Simulation summary

Q: What does r²SCAN give for intermetallic TaV2W3 (space group Cmmm, No. 65) (uniaxial strain ∥ [100]: +1.5%)?
A: The density of states within about 0.2 eV of the Fermi level is 0.750 states/eV per atom.

Q: What does GGA-PBE give for Fe2Co2N (iron cobalt nitride) (space group P4/mmm, No. 123)?
A: The density of states within about 0.2 eV of the Fermi level is 0.915 states/eV per atom, the spin polarisation near the Fermi level is -46.90 % and the largest spin moment on one atom is 2.370 μB.

Q: What does GGA-PBE give for Fe3AlB (iron aluminum boride) (space group Pm-3m, No. 221)?
A: The density of states within about 0.2 eV of the Fermi level is 0.692 states/eV per atom, the spin polarisation near the Fermi level is -67.15 % and the largest spin moment on one atom is 1.460 μB.

Task: estimate the vdW-DF-cx result for intermetallic Mn2Ni4CdGa (space group R-3m, No. 166).
Answer: density of states within about 0.2 eV of the Fermi level 0.741 states/eV per atom, spin polarisation near the Fermi level -36.76 % and largest spin moment on one atom 3.431 μB

Q: What does GGA-PBE give for Ga4As3 (gallium arsenide) (space group R-3m, No. 166)?
A: The density of states within about 0.2 eV of the Fermi level is 0.435 states/eV per atom.

Task: estimate the r²SCAN result for ordered Sn0.5Ge0.25Si0.25 (space group R3m, No. 160).
Answer: density of states within about 0.2 eV of the Fermi level 0.138 states/eV per atom

Task: estimate the GGA-PBEsol result for nickeline (nickel arsenide) (space group P63/mmc, No. 194) (at 10 GPa).
Answer: density of states within about 0.2 eV of the Fermi level 0.493 states/eV per atom and melting point 1288 K
In experiments on NiAs (P63/mmc) at ambient pressure, the melting point is 1237 K.

Q: What does GGA-PBE give for ordered PtRuGe0.5Si1.5 (space group Pm, No. 6) (under biaxial strain of +3% in the (001) plane, other dimensions fixed) (remark: doubtful)?
A: The density of states within about 0.2 eV of the Fermi level is 0.175 states/eV per atom.

Q: What does RPBE give for Pb3SiC2 (space group P3m1) (at 0.5 GPa)?
A: The density of states within about 0.2 eV of the Fermi level is 0.279 states/eV per atom.

Task: estimate the GGA-PBE result for intermetallic Fe2PtPd (space group Pmmm, No. 47) (lattice parameters set to Fe2PtNi values).
Answer: density of states within about 0.2 eV of the Fermi level 0.593 states/eV per atom, mean Fermi velocity 4.720 10⁵ m/s, spin polarisation near the Fermi level -30.44 % and largest spin moment on one atom 2.753 μB

Task: estimate the GGA-PBEsol result for intermetallic PtNi2Cu4 (space group R3m, No. 160).
Answer: density of states within about 0.2 eV of the Fermi level 0.678 states/eV per atom

Task: estimate the DFT-LDA result for hcp magnesium (space group P63/mmc, No. 194) ((11-20) in-plane biaxial strain of -3.6%).
Answer: density of states within about 0.2 eV of the Fermi level 0.398 states/eV per atom